When ordered Hf0.5Zr0.5Si (Cmmm) (cell parameters taken from HfTiSi2) is calculated with DFT (PBEsol), the density of states within about 0.2 eV of the Fermi energy is 0.398 states/eV per atom.

We ran TPSS on RuCoSnAl (P4mm) and found that its density of states within about 0.2 eV of the Fermi energy is 0.298 states/eV per atom, its mean Fermi velocity ⟨vF⟩ is 5.239 10⁵ m/s, its spin polarization near EF is 20.63 % and its highest spin magnetic moment among all atomic sites is 0.593 Bohr magnetons.

We ran DFT (PBE) on WC-type niobium nitride and found that its density of states within about 0.2 eV of the Fermi energy is 0.121 states/eV per atom.

When TiVN2 (P-6m2) (under 4 GPa) is calculated with DFT-LDA, the density of states within about 0.2 eV of the Fermi energy is 0.493 states/eV per atom and the mean Fermi velocity ⟨vF⟩ is 3.076 10⁵ m/s.

When Ga2PSb (P3m1) is calculated with PBE+D3(BJ), the density of states within about 0.2 eV of the Fermi energy is 0.044 states/eV per atom.

We ran r2SCAN meta-GGA on hexagonal Co2Ge (P63/mmc) and found that its density of states within about 0.2 eV of the Fermi energy is 0.893 states/eV per atom.

We ran DFT (PBE) on Ti3Co3GeSi2 (P-62m) (under biaxial strain of +1.6% in the (0001) plane) and found that its density of states within about 0.2 eV of the Fermi energy is 0.865 states/eV per atom, its strain-induced change in total energy is 5.050 meV/atom and its mean in-plane normal stress in the tension-positive convention is 3.992 GPa.

When TaVMoSi6 (P2) (under 6 GPa) is calculated with DFT (PBE), the density of states within about 0.2 eV of the Fermi energy is 0.402 states/eV per atom.